Calculated properties

Task: estimate the LAK with a full core hole on r2SCAN geometries result for an O atom (neighbours Zn at 1.91 Å (which has 4 O), Zn at 1.96 Å (3 O), Zn at 2.00 Å (4 O), Zn at 2.14 Å (4 O); 2.91 Å from the defect) at an O vacancy (charge +2; the missing O was bonded to 3 Zn; nearest metals Zn at 1.8 Å, Zn at 1.9 Å, Ga at 3.0 Å, Ga at 3.1 Å and Ga at 3.2 Å) in a-GaZnO (Ga:Zn = 1:2) (remark: such values missed their lab check; a learned potential made the glass; includes a lasting rearrangement of the glass).
Answer: O K-edge onset energy relative to that of the same atom in the defect-free cell 0.38 eV and shift in the center of gravity of the O K-edge absorption relative to the same atom without the defect 0.22 eV

Task: estimate the transition-state theory with Eckart tunneling on PBE0-D3(BJ)//ωB97X-D3(BJ) result for the gas-phase protolysis Ta(OH)Cl4 + H2O → Ta(OH)2Cl3 + HCl (remark: the same calculation in ωB97M-V missed its lab check on rates).
Answer: log10 of the high-pressure-limit rate constant (cm³ molecule⁻¹ s⁻¹) at 100 °C -14.3, log10 of the high-pressure-limit rate constant (cm³ molecule⁻¹ s⁻¹) at 200 °C -14.1, log10 of the high-pressure-limit rate constant (cm³ molecule⁻¹ s⁻¹) at 300 °C -14.0 and log10 of the high-pressure-limit rate constant (cm³ molecule⁻¹ s⁻¹) at 400 °C -13.8